First-principles data

1. Sc6CdGaC2 (Fm-3m): r²SCAN with the coupling to phonons Sommerfeld coefficient γ in r2SCAN 24.07 mJ/(mol K²)
2. Hf2TiNbGa2 (P-4m2): r²SCAN with the coupling to phonons Sommerfeld coefficient γ in r2SCAN 16.15 mJ/(mol K²)